Computed values

[r2SCAN+rVV10] CuSnO3 (space group R-3c): volume = 11.3 Å³/atom
[r2SCAN] (01-13) trigonal Mn4Co4Ni surface (space group P-3m1): work function = 4.46 eV
[PBEsol+DMFT at 600 K with U = 4.4 eV and a fixed double counting] Ti4CrMnInAl (space group R3m), u: 4.4, double counting: fixed, bands: pbesol, kelvin: 600: magnetic ions' share of the states at the poorer edge of the gap by DMFT, taken as 0 if there is no gap or a wide band sets it = 0.00 %
[r2SCAN+U] triclinic Cs2Ga2(O2)(PO4)2 (space group P-1): volume = 17.3 Å³/atom
[r2SCAN+U] triclinic Hf2TiO5 (space group P-1): density = 8.23 g/cm³, energy above competing phases = 122 meV/atom
[r2SCAN] (100) orthorhombic Mo4NH2 surface (space group Pbam): surface energy = 2.32 J/m2
[r2SCAN] Mn4Ni2As (space group P4/mmm): volume = 14.8 Å³/atom
[r2SCAN] trigonal Ba8Nb7O24 (space group P3m1): density = 6.27 g/cm³, energy above competing phases = 32 meV/atom, cohesive energy = 6.46 eV/atom, states at Fermi level = 0.13 per eV per atom
[r2SCAN] orthorhombic MgGa2GeN4 (space group Pmn2_1): net moment = 0.00 μB/atom
[r2SCAN] BiOsTcO6 (space group P-31c): density = 8.38 g/cm³, energy above competing phases = 37 meV/atom, cohesive energy = 5.09 eV/atom
[HSE06] tetragonal GaMoO4 (space group I4_1/a): calculated least direct gap = 2.20 eV
[r2SCAN+U] AgCuRhTiO4 (space group C2/m): density = 6.99 g/cm³, energy above competing phases = 95 meV/atom, states at Fermi level = 0.20 per eV per atom
[r2SCAN] Sn3Ge5 (space group P-3): volume = 27.3 Å³/atom
[r2SCAN] orthorhombic La2PdIrO6 (space group Ima2): energy of formation = -2.19 eV/atom
[r2SCAN] cubic CrNb12O12 (space group Im-3m): energy of formation = -1.99 eV/atom
[r2SCAN] (110) tetragonal MnCu surface (space group P4/mmm): work function = 4.02 eV